According to DFT-LDA, Ti at the Nb position (Ti_Nb) in PdNb2S6 [C2/m] (site fraction 1/6) (remark: doubtful: it includes the strain energy of another functional's geometry) has a substitution energy E_sub of -0.13 eV.

According to rVV10, a neutral Se-on-vanadium antisite defect (Se_V) in MoVSe4 [Pmma] (supercell size: 24 atoms) has an average outward displacement of the defect's nearest neighbors of 0.173 Å and a max. displacement of host atoms of 0.233 Å.

At the vdW-DF2 level, ZrCoGe(1 0 0) surface [P4/nmm] (13.3 Å thick film) shows a specific surface energy of 1.54 J m⁻².

At the DFT (PBEsol) level, Mn2CoAl2B2(1 0 0) surface [Cmmm] (7.1 Å thick film) shows an average DOS within approximately ±0.2 eV of the Fermi level of 0.647 states/eV per atom, an electron spin polarization in an energy window around E_F of 0.49 % and a maximum spin magnetic moment on a single atom of 2.567 μ_B.

At the MS-B86bl level, a neutral vacant Se site (Va_Se) in CdZn2S2Se [R3m] (vs. pure elements, 24 atoms/cell) shows a formation enthalpy of 1.54 eV.

At the DFT (PBEsol) level, a neutral vacant O site (Va_O) in FrAsTeO6 [P312] (vs. pure elements, 27 atoms/cell) (remark: doubtful: the cell isn't fully relaxed) shows a formation enthalpy of 2.06 eV.

According to HSE06 hybrid DFT, a neutral vacant Se site (Va_Se) in a sheet of Nb3Se2 (supercell size: 45 atoms) has a vacuum work function of 4.01 eV.

According to SOGGA, MnFe8 [I4/mmm] (remark: doubtful: it includes the strain energy of another functional's geometry) has an E_f of 0.03 eV atom⁻¹.

According to r2SCAN+SOC, Al at the Ge position (Al_Ge) in Ta2Ge [Pnma] (site fraction 1/8) has an average DOS within approximately ±0.4 eV of the Fermi level of 0.299 states/eV per atom.

According to HSE06 hybrid DFT, Rh12Bi6Te17Se [P1] has a calculated ε(lowest unoccupied) − ε(highest occupied) of 0.106 eV.

At the r2SCAN meta-GGA level, Si at the C position (Si_C) (site 3 of 3) in Ti5RuAlC3 [R3m] (site fraction 1/12) shows an average DOS within approximately ±0.4 eV of the Fermi level of 0.456 states/eV per atom.

According to HSE06 hybrid DFT, a neutral vacant Mo site (Va_Mo) (next to 6 Se) in a sheet of NbMo2Se4Te2 (supercell size: 27 atoms) has an average DOS within approximately ±0.4 eV of the Fermi level of 0.313 states/eV per atom.